{"formula": "4H-germanium", "case": "-4.5% biaxial strain in the (0001) plane", "xc": "DFT-PBE", "strain-induced change in total energy [meV per atom]": 50.60, "average in-plane stress (tensile positive) [GPa]": -8.152}
{"formula": "scandium indium nitride (Sc3In2N5)", "sg": "R-3m", "xc": "DFT-PBEsol", "a [Å]": 3.234, "lattice constant c [Å]": 38.91, "D_calc [g/cm³]": 6.143, "nearest-neighbor distance averaged over all atoms [Å]": 2.255, "minimum distance from Sc to its nearest neighbors [Å]": 2.235, "maximum first-shell Sc–neighbour separation r_max [Å]": 2.267}
{"formula": "marcasite-type OsAs2", "xc": "DFT (r2SCAN)", "hole eff. mass (directional harmonic avg.) [mₑ]": 0.992}
{"formula": "InNa3Se2", "sg": "Pmmm", "xc": "PET-OMAD-S (machine-learned potential)", "ΔH_f [eV per atom]": -0.59}
{"formula": "Sr3P4", "sg": "Fdd2", "case": "+4.5% uniaxial strain along [001]", "xc": "DFT-PBE", "calculated min. direct gap [eV]": 1.120}
{"formula": "NaAlSSe", "sg": "R3m", "xc": "DFT (LDA)", "modulus of rigidity (Hill average) [GPa]": 7.23, "modulus of elasticity (Hill average) [GPa]": 20.33, "elastic modulus C11 [GPa]": 58.78, "elastic modulus C12 [GPa]": 29.65, "elastic modulus C13 [GPa]": 20.62}
{"formula": "intermetallic TaV2Fe9", "sg": "P4/mmm", "xc": "DFT-PBE", "maximum spin magnetic moment on a single atom [Bohr magnetons]": 2.450}
{"formula": "vanadium niobium tantalum carbide (V2Nb3Ta2C7)", "sg": "R3m", "xc": "DFT-PBEsol", "density of electronic states g(E) within roughly 0.4 eV on either side of the Fermi level [states/eV per atom]": 0.412}
{"formula": "HfPdS4", "sg": "P2/m", "xc": "rev-vdW-DF2", "D_calc [g/cm³]": 5.702, "nearest-neighbor distance averaged over all atoms [Å]": 2.452, "a [Å]": 5.650, "lattice parameter b [Å]": 3.595, "lattice constant c [Å]": 5.927, "∠(a, c) of the conventional cell [degrees]": 91.71}
{"formula": "AlAsO4", "sg": "I-4", "case": "+0.8% biaxial strain in the (001) plane", "xc": "DFT-PBEsol", "strain-induced change in total energy [meV per atom]": 0.048, "average in-plane stress (tensile positive) [GPa]": 0.260}
{"formula": "V2O5", "sg": "P-1", "case": "+1% biaxial strain in the (100) plane", "xc": "PBE+D3(BJ)", "maximum first-shell O–neighbour separation r_max [Å]": 2.021, "out-of-plane strain ε_⊥ for the (100) orientation [%]": -1.791}
{"formula": "gallium niobium carbide (GaNbC2)", "sg": "P63mc", "xc": "hybrid DFT (HSE06)", "calculated min. direct gap [eV]": 1.170}
{"formula": "SnSSe", "sg": "P3m1", "case": "P3m1 order with 40% unlike pairs", "xc": "PBE+D3(BJ)", "ΔH_f [eV per atom]": -0.45}
{"formula": "intermetallic PdIn2Zn", "sg": "Pmm2", "case": "on the lattice of PdCd2Zn", "xc": "DFT (r2SCAN)", "density of electronic states g(E) within roughly 0.2 eV on either side of the Fermi level [states/eV per atom]": 0.277, "mean carrier speed at the Fermi energy [10⁵ m/s]": 7.800}
{"formula": "potassium silver oxide (KAgO)", "sg": "I4/mmm", "case": "+4.5% shear strain between [110] and [001]", "xc": "HSE06@PBE", "calculated band gap E_g [eV]": 2.97}
{"formula": "intermetallic LiZn2", "sg": "P6/mmm", "xc": "DFT-PBEsol", "ΔH_f [eV per atom]": -0.16}